compound, symmetry, method, remark, "energy of mixing ΔE_mix (reference states: Sn2Si3 and Sn2Ge3, both in space group C2/m) [meV per atom]"
ordered Sn0.4Si0.3Ge0.3, "Cm, no. 8", DFT (LDA), doubtful: it includes the strain energy of another functional's geometry, 8.307